Calculated properties

crystal  space group  system  method  remark  result  experiment
Zn₃LaMg₄  P4/mmm  -  PET-MAD-S 1.6 (machine-learned potential)  doubtful: the cell is unstable against strain in DFT  G_VRH 9.57 GPa; E_VRH 26.93 GPa; stiffness matrix element C11 56.55 GPa; stiffness matrix element C12 55.95 GPa; stiffness matrix element C13 35.26 GPa; stiffness matrix element C33 67.69 GPa  -
Al₃Ga₄N₃Sb₄  R3m  -  DFT-PBEsol  -  V/N 20 Å3/atom  -
Sr₄SSe₃  Pmmm  -  PET-MAD-S 1.6+D3(BJ) (machine-learned potential)  -  frequency of the lowest Γ-point optical mode (negative values denote imaginary frequencies) 71.38 cm-1; orientation-averaged phonon thermal conductivity at 300 K 9.371 W/(m·K); κ_l,avg (300 K, no isotope scattering) 9.618 W/(m·K)  -
antiperovskite Ca₃NBi  Pm3̄m  -  r²SCAN+rVV10  -  calculated minimum direct energy gap 0.698 eV  -
AgSrSi  P6₃/mmc  -  r²SCAN-L  -  formation enthalpy -0.3 eV per atom  -
NbW₂VSi₈  P4/mmm  -  PET-OMat-S (machine-learned potential)  -  V/N 14 Å3/atom  -
MoSrO₄  R3̄m  constrained to the SrUO₄ lattice  DFT-r2SCAN  doubtful  ⟨ε_∞⟩ 12.93; direction-averaged n(0) 3.596  unstrained MoSrO4 (I41/a): refractive index 1.91 (at 589 nm)
Y6Ge3Se2S  C2/m  +1.5% biaxial strain in the (001) plane  DFT-HSE06  -  DOS within ~0.4 eV of E_F 0.143 states/eV per atom; E_strained − E_unstrained 4.559 meV per atom; average in-plane stress (σ_xx + σ_yy)/2 (tensile > 0) 1.988 GPa  -